Calculated properties

Crystal, Symmetry, Case, Method, Remark, Result
InGaAsP, P1, -, HSE06, -, transverse speed of sound in a polycrystal 2.539 km/s; elastic Debye temperature 286.9 K
Mn3Fe3Ni4, P4/mmm, "(110) face, 3.5 Å film", HSE06, -, theoretical band gap 0.00 eV
Pt3Pd13, Amm2, "neutral Pt-on-Pd antisite (site 7 of 7), 32-atom cell, Pt-rich", HSE06, doubtful: it includes the strain energy of another functional's geometry, formation energy -0.05 eV
La2Ir2RhHg, C2/m, -, optB88-vdW, doubtful: it includes the strain energy of another functional's geometry, energy of mixing from La2Rh3Hg and La2Ir3Hg in the R-3m structure -4.360 meV/atom